First-principles data

DFT (LDA) predicts that Al incorporated on the Si sublattice (Al_Si) (site 1 of 2) in 4H-SiC (1 in 16) (remark: doubtful: it includes the strain energy of another functional's geometry) has a substitution energy E_sub of 1.80 eV. DFT (PBEsol) gives Co substituting for Mn in Hf2Mn (Fd-3m) (1 in 8) a substitution energy E_sub of -0.51 eV. DFT (LDA) predicts that Bi incorporated on the Te sublattice (Bi_Te) in Cd₃Se₂Te (No. 164) (1 in 4) (remark: doubtful: it includes the strain energy of another functional's geometry) has a substitution energy E_sub of 0.89 eV. AM05 gives W incorporated on the Nb sublattice (W_Nb) in NbTaO₅ (No. 6) (1 in 4) (remark: doubtful: it includes the strain energy of another functional's geometry) a substitution energy E_sub of 1.81 eV. DFT (LDA) predicts that Ga incorporated on the Cd sublattice (Ga_Cd) (site 1 of 3) in ZnCdSSe (No. 156) (1 in 9) has a substitution energy E_sub of 0.92 eV. DFT (LDA) gives Sb incorporated on the Bi sublattice (Sb_Bi) in GeBi₂Te₄ (No. 166) (1 in 8) (remark: doubtful: it includes the strain energy of another functional's geometry) a substitution energy E_sub of 0.23 eV. DFT (LDA) predicts that Y incorporated on the Zr sublattice (Y_Zr) in ZrHf₃O₈ (No. 111) (1 in 4) (remark: doubtful: it includes the strain energy of another functional's geometry) has a substitution energy E_sub of 2.33 eV. PET-OMat-S (machine-learned potential) gives I incorporated on the Se sublattice (I_Se) (site 1 of 2) in Hg₃Cd₃Se₂Te₄ (No. 1) (1 in 4) a substitution energy E_sub of 0.07 eV.